{"formula": "slab model of the tetragonal HfO2 (101) surface (P42/nmc, free-standing, 5 cation layers)", "case": "indices for (a, b, c) = (3.6, 3.6, 5.2) Å, 4 H2O(ads) per 45 Å² on each side", "xc": "r2SCAN+rVV10", "remark": "not checked against measurements; it may have no barrier to the lower form; only metastable", "energy above the monoclinic bulk (space group P21/c), with H2O referenced to the free molecule at 0 K [meV per cation]": 40.5, "relative energy (vs. this slab's lowest-energy structure found) [meV per cation]": 4}
{"formula": "slab model of the tetragonal Hf0.5Zr0.5O2 (110) surface (P42/nmc, free-standing, 8 cation layers)", "case": "indices defined for lattice constants 3.6, 3.6, 5.2 Å, hafnium and zirconium occupying alternate planes, double-sided adsorption with 2 H2O per side in a 26 Å² cell", "xc": "HSE06 on r2SCAN+rVV10 geometries", "remark": "not checked against measurements; it may have no barrier to the lower form; only metastable", "energy above the monoclinic bulk (space group P21/c), with H2O referenced to the free molecule at 0 K [meV per cation]": 98.0}
{"formula": "slab model of the tetragonal ZrO2 (110) surface (P42/nmc, free-standing, 6 cation layers)", "case": "indices for (a, b, c) = (3.6, 3.6, 5.2) Å, 3 H2O(ads) per 26 Å² on each side", "xc": "r2SCAN on r2SCAN+rVV10 geometries", "remark": "not checked against measurements", "energy above the monoclinic bulk (space group P21/c), with H2O referenced to the free molecule at 0 K [meV per cation]": -78.3, "bulk energy of the parent phase with respect to monoclinic P21/c bulk [meV per cation]": 79.8}